Computed values

Compound	Symmetry	Functional	Result
cubic Co5 Rh1 S8	F-43m	HSE06	calculated lowest direct bandgap 1.30 eV
tetragonal Mg4 O1 Sb2	I4/mmm	r²SCAN	calculated lowest direct bandgap 1.30 eV; calculated band-gap energy (incl. SOC) 0.60 eV
Rb2Ca2USe6	C2/m	HSE06	calculated lowest direct bandgap 2.13 eV; calculated band-gap energy (incl. SOC) 1.90 eV; calculated Eg^dir (with SOC) 1.90 eV
monoclinic Ac1 Na2 O6 Pu1	P2_1/c	HSE06	calculated lowest direct bandgap 3.31 eV